anti-CdCl2-type cesium oxide, Cs-site Tm by r2SCAN+rVV10 with HSE06 band edges (remark: further charges may be stable) -> number of unpaired spins in the +2 charge state (4f electrons not counted) 0.00, number of unpaired spins in the +1 charge state (4f electrons not counted) 1, number of unpaired spins in the 0 charge state (4f electrons not counted) 0.00
BiMg2VO6 (No. 62), (100) surface, top layer O, then O and V, from the bulk band edges by r²SCAN -> electron affinity χ 4.80 eV
calcium metavanadate (CaV2O6) (No. 12), (111) surface, top layer O, then O and O, from the bulk band edges by r²SCAN -> ionization energy 7.97 eV
TbTc2 (P63/mmc), (10-11) surface, ending in TbTc over Tb by r²SCAN -> WF 2.91 eV
zinc-blende indium phosphide, interstitial W diffusion, +1 charge state, unpaired electrons: 1 by HSE (remark: The search reached its limit of time before it had tried every likely hop, so a lower path is likelier than usual; If the spin changes on the way, to 3 unpaired electrons, the barrier in r2SCAN could be as low as 0.95 eV; If the spin changes on the way, to 3 unpaired electrons, the barrier in HSE06 could be as low as 0.78 eV) -> 3D migration barrier 1.11 eV
chalcopyrite Ga0.5Al0.5N, N vacancy by DD-RSH-CAM -> (0/−1) level relative to the valence band maximum 4.46 eV, (0/−1) level's depth below the conduction band minimum 0.41 eV
Ca2AuN (No. 63), (001) surface, top layer Ca2AuN, then Ca2AuN by r²SCAN -> outward displacement of the outermost Ca atoms relative to the slab centre -0.02 Å, outward displacement of the outermost Au atoms relative to the slab centre -0.03 Å, outward displacement of the outermost N atoms relative to the slab centre -0.13 Å
Pr2TiO5 (No. 62), (001) surface, top layer O, then Pr, from the bulk band edges by HSE (remark: 4f levels left out) -> electron affinity χ 1.03 eV